Calculated properties

* trigonal C$_4$SiTiW$_2$ (space group P3m1, trigonal): hybrid DFT (HSE06) density of states within about 0.2 eV of the Fermi level 0.375 states/eV per atom
* tetragonal GeHgRb$_2$Se$_4$ (space group I-4, tetragonal), (100) surface, 11.6 Å film: N12-SX ionization energy 5.62 eV
* Lu3ScC2F4 (space group Cm): DFT-PBEsol transverse speed of sound in a polycrystal 2.765 km/s, elastic Debye temperature 386.0 K
* monoclinic ordered Y$_2$Hf$_{0.5}$Zr$_{0.5}$C$_3$ (space group C2/m, monoclinic): DFT-PBEsol formation energy -0.33 eV per atom
* tetragonal Fe$_4$Hf$_3$Ta (space group P4/mmm, tetragonal), (110) surface, 10.9 Å film: DFT-PBEsol surface energy 2.42 J/m²
* trigonal F$_6$HfLi$_2$ (space group P-31m, trigonal), neutral $\mathrm{H_{i}}$, 27-atom cell: TM net spin moment of the cell 1 μB
* monoclinic ordered NaSbSe$_{1.5}$S$_{0.5}$ (space group Pm, monoclinic): DFT-PBEsol median energy of the optical transitions 3.156 eV, energy of mixing from NaSbSe2 and NaSbS2 in the R-3m structure 4.094 meV/atom
* β-BH$_4$K, (100) surface, 7.0 Å film: MACE-MPA-0 (machine-learned potential) surface energy 0.35 J/m²
* cubic CrMnRuSb (space group F-43m, cubic), (110) surface, 8.6 Å film: DFT (r2SCAN) (remark: doubtful: it includes the strain energy of another functional's geometry) surface energy 0.86 J/m²
* La2AsTe (space group R-3m): PBEsol+SOC computed band gap 0.00 eV
* CdHgZn6TeSe7 (space group Cm): DFT (r2SCAN) hole mass (harmonic mean over directions) 0.302 m_e, energy of mixing from CdHgZn6Te8 and CdHgZn6Se8 in the Cm structure 10.38 meV/atom
* tetragonal Nb$_8$Ta (space group I4/mmm, tetragonal), neutral $\mathrm{V_{Nb}}$ (next to 8 Nb), 27-atom cell, Ta-rich: PET-MAD-S 1.6 (machine-learned potential) formation energy 2.60 eV
* rhombohedral C$_3$Hf$_2$OZr$_2$ (space group R-3m, rhombohedral), $\mathrm{N_{O}}$, 1 in 4: DFT (r2SCAN) lattice constant a 3.294 Å, lattice constant c 32.13 Å, mean distance from the doped site to its 6 nearest neighbours 2.351 Å, change in volume per atom -0.087 %
* monoclinic NSbSr$_2$Zn (space group P2$_1$/m, monoclinic), $\mathrm{In_{Zn}}$, 1 in 8: BLYP (remark: doubtful: it includes the strain energy of another functional's geometry) substitution energy 1.35 eV
* Pt2Ag3 (space group R-3m), Cd substituting for Ag (next to 6 Ag and 6 Pt), 1 in 21: DFT (r2SCAN) density of states within about 0.4 eV of the Fermi level 0.371 states/eV per atom
* monoclinic CNS$_2$Sc$_3$Y (space group C2/m, monoclinic): DFT (r2SCAN) density of states within about 0.4 eV of the Fermi level 0.255 states/eV per atom, energy of mixing from Y4CNS2 and Sc4CNS2 in the P2/m structure 41.25 meV/atom
* orthorhombic Ni$_3$Y$_2$ (space group Cmce, orthorhombic), (110) surface, 6.6 Å film: DFT (r2SCAN) mean distance to the nearest neighbour 2.469 Å, distance between the film's outermost nuclei 5.886 Å, shortest distance between two atoms 2.301 Å
* tetragonal Cu$_2$MgSe$_4$Sn (space group I-4, tetragonal), $\mathrm{Bi_{Sn}}$, 1 in 4: DFT (r2SCAN) substitution energy 0.98 eV
* orthorhombic HfMo$_3$Si$_8$Ti$_4$ (space group Pmm2, orthorhombic): DFT (r2SCAN) density of states within about 0.4 eV of the Fermi level 0.500 states/eV per atom
* monoclinic BeLiN (space group P2$_1$/c, monoclinic), (001) surface, 9.4 Å film: hybrid DFT (HSE06) computed band gap 2.65 eV
* trigonal Cd$_2$MgSTe$_2$ (space group P3m1, trigonal), (11-20) surface, 8.8 Å film: SG4 ionization energy 5.52 eV
* rhombohedral AlBaMgPd (space group R3m, rhombohedral), (11-20) surface, 4.5 Å film: hybrid DFT (HSE06) (remark: doubtful: it includes the strain energy of another functional's geometry) surface energy 0.73 J/m²
* monoclinic Al$_5$As$_3$GaSb$_3$ (space group Pm, monoclinic), neutral $\mathrm{V_{Sb}}$ (site 2 of 3), 24-atom cell, from the pure elements: DFT (r2SCAN) formation energy 3.50 eV
* monoclinic MoO$_6$Si$_2$ (space group C2/c, monoclinic): PBEsol+DMFT computed band gap 0.00 eV
* cubic CoMn$_2$Sn (space group F-43m, cubic), (110) surface, 8.4 Å film: hybrid DFT (HSE06) (remark: doubtful: it includes the strain energy of another functional's geometry) surface energy 0.26 J/m²
* triclinic ordered Ga$_{0.4}$Al$_{0.6}$P$_{0.5}$Sb$_{0.5}$ (space group P1, triclinic), neutral $\mathrm{V_{Sb}}$ (site 3 of 5), 40-atom cell: DFT-PBEsol (remark: doubtful) net spin moment of the cell 0.110 μB, largest spin moment on one atom 0.016 μB
* PdCuAg5Au (space group Fmm2): DFT (r2SCAN) energy of mixing from PdCuAu6 and PdCuAg6 in the I4/mmm structure -19.48 meV/atom
* hexagonal Co$_3$FeNi$_3$ (space group P6$_3$/m, hexagonal): DFT (r2SCAN) magnetic moment 1.45 μB per atom
* orthorhombic HfPtSc (space group Pnma, orthorhombic), neutral $\mathrm{O_{i}}$, 24-atom cell, from the pure elements: hybrid DFT (HSE06) (remark: doubtful: it includes the strain energy of another functional's geometry) formation energy -3.35 eV
* monoclinic MnS$_4$Ti (space group P2/m, monoclinic), $\mathrm{I_{S}}$ (next to 1 Mn and 2 Ti), 1 in 24: DFT (LDA) density of states within about 0.4 eV of the Fermi level 0.440 states/eV per atom, spin polarisation near the Fermi level -32.27 %, net spin moment of the cell 17.1 μB, largest spin moment on one atom 2.682 μB
* hexagonal AsCaCu (space group P-62m, hexagonal): DFT-PBEsol elastic constant C44 57.35 GPa, Poisson's ratio (Hill average) 0.247, longitudinal speed of sound in a polycrystal 5.027 km/s, transverse speed of sound in a polycrystal 2.914 km/s, elastic Debye temperature 366.2 K
* orthorhombic As$_5$B$_4$Ga (space group Imm2, orthorhombic), (100) surface, 3.5 Å film: WC electron affinity 3.98 eV